r2SCAN+rVV10 predicts that Ta(110) under 1.5% of biaxial compression has a mean d-band energy of surface-layer Ta relative to the Fermi energy of 1.24 eV.

rev-vdW-DF2 predicts that bare θ-TaN(0001), ending in Ta has a mean d-band energy of surface-layer Ta relative to the Fermi energy of 1.27 eV.